{"formula": "CuAl5O8", "sg": "P4332", "xc": "r2SCAN", "K_0 [GPa]": 227}
{"formula": "HfN8Ti7", "sg": "Fm-3m", "xc": "r2SCAN", "magnetic moment [μB/atom]": 0.00}
{"formula": "Nb3Mo2Ge3C", "sg": "P63/mcm", "case": "(0001) surface", "xc": "r2SCAN", "E_surf [J m⁻²]": 1.99}
{"formula": "GaHfO3", "sg": "P-31m", "case": "(10-11) surface", "xc": "r2SCAN", "IP [eV]": 6.40}
{"formula": "NaNi17CuIn36Sn5", "sg": "P1", "xc": "r2SCAN", "energy relative to competing phases [meV atom⁻¹]": 22}
{"formula": "Ba4OZn2", "sg": "P4/nmm", "xc": "PBEsol", "crystal density [g/cm³]": 5.34, "energy relative to competing phases [meV atom⁻¹]": 37, "electronic density of states at the Fermi level N(E_F) [per eV per atom]": 0.62}
{"formula": "MgRh3Ge2", "sg": "Pnma", "case": "(001) surface", "xc": "r2SCAN", "remark": "on (001), O next to Mg, H to Rh", "kinetic barrier to dissociation of surface-bound H2O with the r2SCAN meta-GGA [eV]": 0.62, "r2SCAN saddle-point energy for H2O dissociation [eV]": -0.14, "r2SCAN final-state (FS) energy of H2O split into neighbouring adsorbates [eV]": -1.43}
{"formula": "HfSnO4", "sg": "P21/c", "xc": "r2SCAN", "volume per atom [Å³/atom]": 12.3}